Calculated properties

Crystal	Symmetry	Theory	Highest polar longitudinal optical phonon frequency [1/cm]
triclinic TiV3O8	P1, No. 1	r2SCAN+U and HSE06	983
Sn3S4	C2/m	r2SCAN and r2SCAN+rVV10	330
GeAsTe	Pnna	r2SCAN and r2SCAN+rVV10	286
triclinic C16H8Cl2N6NiO4	P-1, No. 2	r2SCAN+rVV10 and HSE06	3446